Q: What does HSE give for C at an interstitial site near the interface between (11̄00)-oriented 4H-SiC and its SiO₂ overlayer (0.9 Å into the 4H-SiC from interface 1, bonded to 3 C at charge +2, bonded to 3 C + 1 Si at charge -2) (remark: one site in one model; the defect moves or rebonds away from this site)?
A: The total spin moment in charge state -1 is 1 μ_B, the shortest interatomic distance from the C atom to a bonded neighbor, C, charge state -1 is 1.482 Å, the Q(C) from IAO analysis, charge state -1 is -0.05 e and the highest Hirshfeld atomic spin density, on C, q = -1 is 0.31 μ_B.